First-principles data

4H-SiC, substitutional Al on the Si site adjacent to an interstitial O atom, polytype 4H, total charge Q = 0, local symmetry Cs | RPBE at r²SCAN's lattice | length of the defect's O-C bond 1.381 Å
bare Ge(100), with buckled dimers (p(2×2)), O atom (in CO; bonded to C) of reacted W(CO)6 (split into C5O5W (on Ge) and CO (on Ge)), coverage 0.78 per nm² | r²SCAN+rVV10 (remark: other products may be lower) | O–C bond length 1.14 Å | height z (z = 0 at the top heavy atom of the adsorbate-free surface) 1.7 Å
bare Cu(111), O atom (bonded to C; one of 3 alike) of intact adsorbed Co(CO)3(NO), coverage 1.14 per nm² | r²SCAN+rVV10 | O–C bond length 1.15 Å | height z (z = 0 at the top heavy atom of the adsorbate-free surface) 3.0 Å
fluorinated (001)-oriented m-HfO2 slab with 7.6 bridge-bonded F atoms per nm², O atom (bonded to C, and to Hf of the surface) of intact adsorbed CO2, adsorption density 0.95 nm⁻² | r²SCAN+rVV10 (remark: one of several forms of this termination; the surface is metastable, as it has a lower form) | O–C bond length 1.17 Å | O(adsorbate)-Hf(surface) bond distance 2.43 Å | height z (z = 0 at the top heavy atom of the adsorbate-free surface) 1.0 Å
hydroxylated m-ZrO2(-111) at a bridging OH coverage of 4.5 nm⁻², O atom (bonded to C, and to Zr of the surface) of intact adsorbed RuCpEt(CO)2, adsorption density 0.75 nm⁻² | r²SCAN+rVV10 | O–C bond length 1.16 Å | O(adsorbate)-Zr(surface) bond distance 2.59 Å | height z (z = 0 at the top heavy atom of the adsorbate-free surface) 1.3 Å
bare θ-TaN(0001), ending in Ta, O atom (in C5HF6O2; bonded to C, and to 3 Ta of the surface; one of 2 alike) of reacted hexafluoroacetylacetone (enol) (split into C5HF6O2 (on Ta) and H (on Ta)), coverage 1.12 per nm² | r²SCAN+rVV10 (remark: the surface is metastable, as it has a lower form; other products may be lower) | O–C bond length 1.46 Å | shortest O–Ta bond length to the surface 2.11 Å | max. O-Ta bond length (adsorbate-substrate) 2.25 Å | height z (z = 0 at the top heavy atom of the adsorbate-free surface) 1.4 Å
adsorbate-free W(110), O atom (bonded to C and Si) of intact adsorbed Si(OEt)4, adsorption density 0.88 nm⁻² | r²SCAN+rVV10 (remark: partly dissociated, with a bond stretched by over 18%; at best metastable, as a reacted form is lower) | O–C bond length 1.43 Å | O–Si bond length 1.65 Å | height z (z = 0 at the top heavy atom of the adsorbate-free surface) 3.8 Å